DFT results

Ba1 O1 S2 Ti1 (P4/mmm, tetragonal) by MACE-MPA-0 (machine-learned potential) (remark: doubtful: the cell and its end members may not have kept one structure) => energy of mixing from BaTiO3 and BaTiS3 in the Pm-3m structure 26.64 meV/atom
Ba1 O2 S1 Ti1 (P4/mmm, tetragonal) by TPSS (remark: doubtful: it includes the strain energy of another functional's geometry) => energy of mixing from BaTiO3 and BaTiS3 in the Pm-3m structure 241.3 meV/atom